crystal	symmetry	method	remark	result
orthorhombic Ba2Nb2O10Te	Pbca	r2SCAN	-	44 component of the elastic stiffness tensor in Voigt notation 33.1 GPa; 55 component of the elastic stiffness tensor in Voigt notation 67.2 GPa; 66 component of the elastic stiffness tensor in Voigt notation 41.1 GPa
triclinic EuN2O2Si2	P1	r2SCAN	-	44 component of the elastic stiffness tensor in Voigt notation 38.2 GPa; 55 component of the elastic stiffness tensor in Voigt notation 98.3 GPa; 66 component of the elastic stiffness tensor in Voigt notation 63.5 GPa; 14 component of the elastic stiffness tensor in Voigt notation 1.3 GPa; 15 component of the elastic stiffness tensor in Voigt notation -25.1 GPa; 16 component of the elastic stiffness tensor in Voigt notation 4.7 GPa
triclinic C5H6N10O	P-1	r2SCAN+rVV10	-	44 component of the elastic stiffness tensor in Voigt notation 21.0 GPa; 55 component of the elastic stiffness tensor in Voigt notation 9.8 GPa; 66 component of the elastic stiffness tensor in Voigt notation 10.8 GPa; 14 component of the elastic stiffness tensor in Voigt notation -2.4 GPa; 15 component of the elastic stiffness tensor in Voigt notation 2.9 GPa; 16 component of the elastic stiffness tensor in Voigt notation 4.7 GPa
β-oxovanadium(IV) sulfate	-	r2SCAN+U	-	44 component of the elastic stiffness tensor in Voigt notation 26.6 GPa; 55 component of the elastic stiffness tensor in Voigt notation 61.1 GPa; 66 component of the elastic stiffness tensor in Voigt notation 38.6 GPa
tetragonal Al3GePt4Sr2	P-4m2	r2SCAN	-	11 component of the elastic stiffness tensor in Voigt notation 162 GPa; 12 component of the elastic stiffness tensor in Voigt notation 62.9 GPa; 13 component of the elastic stiffness tensor in Voigt notation 92.4 GPa; 33 component of the elastic stiffness tensor in Voigt notation 149 GPa; 44 component of the elastic stiffness tensor in Voigt notation 37.7 GPa; 66 component of the elastic stiffness tensor in Voigt notation 4.0 GPa
monoclinic GeLu2O5	C2/c	r2SCAN	-	46 component of the elastic stiffness tensor in Voigt notation 15.0 GPa
tetragonal Fe5Si3	I4/mcm	r2SCAN	-	11 component of the elastic stiffness tensor in Voigt notation 374 GPa; 12 component of the elastic stiffness tensor in Voigt notation 133 GPa; 13 component of the elastic stiffness tensor in Voigt notation 80.5 GPa; 33 component of the elastic stiffness tensor in Voigt notation 358 GPa; 44 component of the elastic stiffness tensor in Voigt notation 79.6 GPa; 66 component of the elastic stiffness tensor in Voigt notation 132 GPa
Ag2SiF6	C2/m	r2SCAN	-	44 component of the elastic stiffness tensor in Voigt notation 5.3 GPa; 55 component of the elastic stiffness tensor in Voigt notation 4.3 GPa; 66 component of the elastic stiffness tensor in Voigt notation 3.5 GPa; 15 component of the elastic stiffness tensor in Voigt notation -2.6 GPa; 25 component of the elastic stiffness tensor in Voigt notation -5.4 GPa; 35 component of the elastic stiffness tensor in Voigt notation -1.1 GPa
monoclinic magnesium dititanate	C2/c	r2SCAN	-	46 component of the elastic stiffness tensor in Voigt notation 10.9 GPa
Rb2WSe4	Pnma	r2SCAN+rVV10	-	44 component of the elastic stiffness tensor in Voigt notation 6.8 GPa; 55 component of the elastic stiffness tensor in Voigt notation 9.7 GPa; 66 component of the elastic stiffness tensor in Voigt notation 7.6 GPa
monoclinic La2RuZn2	C2/m	r2SCAN	elastically unstable	11 component of the elastic stiffness tensor in Voigt notation 69.6 GPa; 12 component of the elastic stiffness tensor in Voigt notation 44.0 GPa; 13 component of the elastic stiffness tensor in Voigt notation 37.8 GPa; 22 component of the elastic stiffness tensor in Voigt notation 87.0 GPa; 23 component of the elastic stiffness tensor in Voigt notation 43.5 GPa; 33 component of the elastic stiffness tensor in Voigt notation 88.1 GPa
tetragonal RhTa2Ti	P4mm	r2SCAN	-	11 component of the elastic stiffness tensor in Voigt notation 259 GPa; 12 component of the elastic stiffness tensor in Voigt notation 210 GPa; 13 component of the elastic stiffness tensor in Voigt notation 154 GPa; 33 component of the elastic stiffness tensor in Voigt notation 270 GPa; 44 component of the elastic stiffness tensor in Voigt notation 91.0 GPa; 66 component of the elastic stiffness tensor in Voigt notation 86.9 GPa